First-principles data

When the complex formed by an arsenic substitutional on silicon and a vanadium substitutional on silicon in 4H-carborundum (4H polytype, charge 0, spin 1, on the hexagonal site of Si and the quasi-cubic site of Si, about Cs symmetry, nucleus: V with 4 C at 2.01 to 2.07 Å, part of the defect and with the most spin) is calculated with r²SCAN on HSE06 geometries (remark: transition-metal guests' couplings missed their lab check; the orbital term is left out, and may be large), the isotropic ⁵¹V hyperfine coupling a is -20.9 MHz and the axial ⁵¹V hyperfine coupling b (A∥ = a + 2b) is 14.0 MHz.
When polar orthorhombic (Pca21) HfO2 with Y on 6.25% of the cation sites and compensating vacancies on 1.56% of the O sites ((001) film at -3% biaxial strain, one quasi-random Hf30Y2O63 cell, lowest unconstrained path found for polarization reversal in 32 formula units) is calculated with r²SCAN (remark: not checked against measurements; the path passes a structure below both polar states), the switching barrier is 25.8 meV per formula unit.
We ran r²SCAN+rVV10 on an O atom (bonded to C and Si, and to Ta of the surface) of intact adsorbed SiMe3(OMe) on bare cubic TaN(100), distorted (coverage 0.65 per nm²) (remark: the thin slab distorts; the surface is metastable, as it has a lower form; at best metastable, as a reacted form is lower) and found that its bond length O-C is 1.45 Å, its bond length O-Si is 1.71 Å, its bond length O-Ta (to the surface) is 2.32 Å and its height above the adsorbate-free surface's top heavy atom is 1.7 Å.
We ran r²SCAN on an O atom (bonded to 3 In; 2.82 Å from the defect) at an O vacancy holding one H (charge -1; as H on metal; the missing O was bonded to 2 In and 2 Zn; nearest metals Zn at 1.8 Å, In at 1.9 Å, In at 1.9 Å, Zn at 2.5 Å and Zn at 3.1 Å) in amorphous indium gallium zinc oxide with an atomic ratio of In:Ga:Zn = 5:1:6 (remark: not checked against measurements; a learned potential made the glass; the structure isn't a minimum in HSE06; metals trap two of the electrons, and in HSE06 such forms are almost never as stable as charge +1; without the cell's charged background, about 0.2 eV higher per unit of positive charge; with the core hole its sign may differ) and found that its initial-state O 1s binding-energy shift (relative to its element's mean in the defect-free film) is -0.34 eV and its initial-state O 1s binding-energy shift (relative to the same atom without the defect) is -0.11 eV.
We ran r²SCAN on r²SCAN+rVV10 geometries on a free-standing (001) film of 6 cation layers cut from polar orthorhombic (Pca21) Hf0.5Zr0.5O2 (polar axis c, Hf and Zr in alternate planes, 1×2 cell, with 2 × (OH⁻ added on the positive face and H⁺ added on the negative face), doped with 1 Y for Hf and 1 interstitial H per 53 Å² cell, dopants in the outermost cation layer at the polarization's positive face) (remark: the same calculation in r2SCAN+rVV10 missed its lab check; includes a lasting rearrangement of the host) and found that its segregation energy from the film's middle (negative if favorable) is -1.166 eV per Y.
We ran r²SCAN+rVV10 on the reaction Si-O + NH3 → Si-NH2 + H-O of one molecule with one Si-O bond in glassy HfSiO4 (at one 1.6 Å bond picked for a low transition state, with the attacked Si bonded to 4 O, and the leaving O to 2 Si at an angle of 130° to the bond, with the molecule beside it, before it reacts) (remark: a learned potential made the glass; other bonds change too) and found that its distance from the attacked Si to the leaving O is 1.61 Å, its distance from the attacked Si to the molecule's N is 4.39 Å, its distance from the molecule's N to the transferred H is 1.03 Å and its distance from the leaving O to the transferred H is 2.81 Å.
When a Ga atom (bonded to 4 O at 1.80 to 1.91 Å; 2.5 Å from the defect's centre; 0.5 Å into the amorphous In3GaZn2O8 from the interface) at an O vacancy with added F (charge +1; 1.8 Å into the amorphous Al2O3 from the interface) in a stack of amorphous Al2O3 on amorphous In3GaZn2O8 is calculated with r²SCAN ΔSCF on HSE06 geometries (remark: atoms' shifts narrowly missed their lab check; one small model of the interface; includes a wider rearrangement of the stack), the core-level Ga 2p binding-energy shift (relative to the mean line inside the amorphous In3GaZn2O8 without the defect) is 0.27 eV.
We ran HSE06 on r²SCAN geometries on a Zn atom (neighbours O at 1.92, 1.92 and 1.94 Å; H at 1.80 Å; nearest metal Ga at 2.80 Å; 1.8 Å from the defect) at an O vacancy holding one H (charge 0; as H on metal; the missing O was bonded to 1 Ga and 2 Zn; nearest metals Ga at 1.6 Å, Zn at 1.9 Å, Zn at 1.9 Å, Zn at 2.9 Å and Ga at 3.2 Å) in non-crystalline Ga-Zn oxide of metal composition Ga:Zn = 1:5 (remark: a learned potential made the glass; it may ionize in a larger cell; this form is never the stable one in HSE06) and found that its net s spin on the atom (in its PAW sphere) is 0.011 electrons, its net p spin on the atom (in its PAW sphere) is 0.020 electrons and its net d spin on the atom (in its PAW sphere) is 0.008 electrons.
We ran RPBE on Ag in Fm-3m (in tension along [100], other stresses relaxed) and found that its true tensile stress (at 1% tensile strain) is 0.36 GPa, its true tensile stress (at 2.5% tensile strain) is 0.97 GPa, its true tensile stress (at 5% tensile strain) is 2.12 GPa, its true tensile stress (at 7.5% tensile strain) is 3.34 GPa and its true tensile stress (at 10% tensile strain) is 4.55 GPa.
We ran HSE06 on Ba on Hf's site next to Ba on Hf's site in monoclinic HfO2 in P21/c (charge -1, spin 1/2, about C1 symmetry) (remark: this charge is never the stable one) and found that its net spin on all the Ba atoms is 0.02 electrons, its net spin on all the Hf atoms is -0.02 electrons and its net spin on all the O atoms is 1.00 electrons.
We ran r²SCAN on He trapped at a vacancy of Ni in NiAl in Pm-3m (He next to 8 Al and 6 Ni) (remark: rough, from a coarse k-mesh) and found that its relaxation volume is 1.4 Å³.
When an O atom (bonded to 1 In and 2 Ga; 3.70 Å from the defect) at interstitial H (charge -1; as a hydroxyl; nearest metals Ga at 2.5 Å, Ga at 2.6 Å, In at 2.8 Å, Ga at 2.8 Å and Ga at 3.6 Å) in amorphous In-Ga-Zn oxide (In:Ga:Zn = 1:4:1) is calculated with r²SCAN (remark: not checked against measurements; a learned potential made the glass; metals trap two of the electrons, and in HSE06 such forms are almost never as stable as charge +1; without the cell's charged background, about 0.2 eV higher per unit of positive charge; with the core hole its sign may differ), the initial-state O 1s binding-energy shift (relative to its element's mean in the defect-free film) is -0.14 eV and the initial-state O 1s binding-energy shift (relative to the same atom without the defect) is 0.08 eV.
We ran r²SCAN on rhombohedral germanium(II) telluride (GeTe) in R3m (polar rhombohedral structure, in biaxial tension in (0001), equal strains in the plane, free along its normal) (remark: past the first instability in r2SCAN) and found that its lowest phonon frequency (over a small supercell's wavevectors without the translations, negative if imaginary, at 4% biaxial strain) is 1.42 THz, its lowest phonon frequency (over a small supercell's wavevectors without the translations, negative if imaginary, at 8% biaxial strain) is -1.97 THz and its lowest phonon frequency (over a small supercell's wavevectors without the translations, negative if imaginary, at 14% biaxial strain) is -3.81 THz.
When Mg on Si's site next to a vacancy of O in α-quartz SiO2 in P3221 (net spin 0 μB at charge +2 and 1 μB at charge +1, in a metastable form at charge +1) is calculated with DD-r²SCAN (remark: it has rearranged away from the named sites; a lower electronic state was found; an unsure charge correction; one vibration describes it poorly; from an extrapolated curve; such barriers missed their lab check, and real ones can be far lower), the classical capture barrier from the configuration-coordinate curves (electron capture at charge +2) is 0.36 eV.
We ran HSE06 on r²SCAN geometries on an O atom (bonded to 2 In and 1 Zn; 3.68 Å from the defect) at an O vacancy (charge +2; the missing O was bonded to 1 In and 3 Zn; nearest metals Zn at 1.9 Å, Zn at 2.3 Å, Zn at 2.4 Å, In at 2.5 Å and In at 3.3 Å) in non-crystalline In-Zn oxide of metal composition In:Zn = 2:1 (remark: such values missed their lab check; a learned potential made the glass) and found that its quadrupole coupling C_Q of ¹⁷O is 4.69 MHz.
We ran r²SCAN+rVV10 on the etch step (*N)3Si(NH2) + HF(g) → (*N)3SiF + NH3(g) (HF replacing NH2, with a neighbouring group of the surface as the proton's relay) on a-Si3N4 with 4.3 NH2/nm² and 4.3 NH/nm² (at the Si that starts bonded to N at 1.72, N at 1.75, N at 1.77 and N at 1.77 Å, whose 1.72 Å bond breaks, 1.16 nm² cell) (remark: its edge-sharing tetrahedra may be unusually reactive; one patch of a glass that a learned potential made; one site of one small amorphous model; the surface is metastable, as it has a lower form) and found that its zero-point correction to the reaction energy (from the separated reactants to the separated products) is 0.04 eV.